DFT results

Within r²SCAN+rVV10, chlorotrimethylsilane adsorbed on a-HfO2 slab with 6.7 surface OH per nm² (1.19 nm² surface unit cell) (remark: one patch of a glass that a learned potential made) is found to have a shortest chlorine–hafnium distance, from the molecule to the surface of 3.07 Å and an adsorbate net charge from Bader analysis of 0.02 e.